Computed values

We ran RPA+ on HSE06's orbitals on Li_i diffusion in hexagonal lanthanum oxide (1+ charge state) (remark: The lowest form's or the saddle's largest moves, in the smaller cell and then in HSE06, add up to over 0.8 Å, so HSE06's value is less sure; this method missed its lab check) and found that its activation energy for migration in the (0 0 1) plane is 0.47 eV.

We ran DFT-r2SCAN on K_i diffusion in orthorhombic disilicon dinitride oxide (Cmc2_1) (1+ charge state) and found that its migration barrier Em in the [0 0 1] direction is 0.91 eV.

We ran RPA+ on HSE06's orbitals on Ca_i diffusion in hexagonal boron nitride (2+ charge state) (remark: this method missed its lab check) and found that its activation energy for migration in the (0 0 1) plane is 0.40 eV.

We ran DFT-r2SCAN on Li migration by the interstitial mechanism in Si (diamond-cubic, charge +1) and found that its three-dimensional diffusion barrier is 0.65 eV.